Calculated properties

crystal; space group; system; functional; remark; result
Ga5RhDy; No. 123; -; DFT-r2SCAN; 4f levels left out; calculated band gap 0.00 eV
Zr2CaGe2B2O12; No. 148; temperature: 300; Boltzmann equation in PET-MAD, on a structure that the potential relaxed and DFT didn't; -; "mean lattice thermal conductivity at 300 K by the Boltzmann equation in a learned potential 7.89 W/(m K); lattice thermal conductivity in its best direction at 300 K by the Boltzmann equation in a learned potential 9.62 W/(m K); lattice thermal conductivity in its worst direction at 300 K by the Boltzmann equation in a learned potential 4.44 W/(m K); ratio of the best direction's lattice thermal conductivity to the worst's at 300 K by the Boltzmann equation in a learned potential 2.16; mean lattice thermal conductivity with one isotope of each element at 300 K by the Boltzmann equation in a learned potential 8.03 W/(m K); mean width of the phonons, as a share of their frequency, at 300 K by the Boltzmann equation in a learned potential 1.35 %"
zinc-blende ZnPo; -; -; DFT-r2SCAN; without spin-orbit coupling; calculated band gap 0.14 eV
Cs6Lu8O18; No. 2; gap: HSE06, wavelength: 589, thickness: 500; r2SCAN with independent particles and HSE06's gap, at long wavelengths; -; "long-wave refractive index by independent particles 1.86; long-wave birefringence by independent particles 0.061"
MgCsP7; No. 19; -; an optimally tuned hybrid with spin-orbit coupling; -; calculated band gap 3.55 eV
HgSr4Si; No. 26; -; DFT-r2SCAN; the magnetic order is undecided; "largest atomic moment 0.03 μB; magnetisation 0.01 T; size of the spin polarisation at Fermi level 5 %"
hafnium zirconate (HfZrO4); No. 13; -; DFT-r2SCAN; the crystal is unstable; energy given off on taking up solid Si 0.12 eV per Si atom
PaAcO4 (1 1 2); No. 141; -; DFT-r2SCAN; -; surface energy 0.63 J/m2
Li3Ag2Zn4; P-3m1; (01-11) surface; DFT-r2SCAN; -; surface energy 0.89 J/m2
Sn2Rh3TiZr2Li3Ge; No. 129; -; r2SCAN+rVV10; -; net magnetic moment 0.00 μB/atom
Mo4Al3Ge5; P1; -; Meep, on r2SCAN; -; "wire-grid extinction ratio at 365 nm 58.6 dB; wire-grid transmittance at 365 nm 58 %"
Mo6W (11-26); No. 166; -; r2SCAN+D4; -; work function 3.87 eV
CsSmCdTe3; Cmcm; -; DFT-HSE06; -; mean mass of the heavier carrier in HSE06 0.55 mₑ
Zn4PtPd3; No. 139; -; DFT-r2SCAN; -; "shear modulus 64 GPa; Young's modulus 171 GPa"
Ge15Si3Se28S8; No. 5; -; HSEsol; -; "calculated least direct gap 2.86 eV; calculated band gap with spin-orbit coupling 2.59 eV; density 4.32 g/cm³; energy above competing phases 22 meV/atom"
HfPb2O4 (1 1 0); No. 55; -; DFT-r2SCAN; -; ionization energy 5.59 eV